| crystal | symmetry | functional | remark | lowest q = 0 optical phonon frequency ν$_{opt}$ (minus sign if imaginary) [cm^-1] |
|---|---|---|---|---|
| ScMo$_{5}$ | C2/m | PBEsol | - | 147.5 |
| TiRu$_{2}$Al$_{5}$ | Pmmm | MACE-MPA-0 (machine-learned potential) | - | -88.34 |
| AgScInAl | Pmmm | PET-OMAD-S (machine-learned potential) | - | 72.77 |
| TiRuNi$_{2}$Ge$_{2}$ | P4mm | HSE06 | - | 40.74 |
| Zr$_{2}$CoZn | P4/mmm | HSE06 | not the ground state; doubtful | 98.22 |
| ordered Mg$_{0.375}$Zn$_{0.625}$S$_{0.75}$Se$_{0.25}$ | P3m1 | PET-MAD-S 1.6 (machine-learned potential) | - | 28.61 |
| YIrP | P-6m2 | vdW-DF3-opt1 | - | 116.0 |
| SrCa$_{2}$Sn$_{4}$ | Immm | PBEsol | - | 30.14 |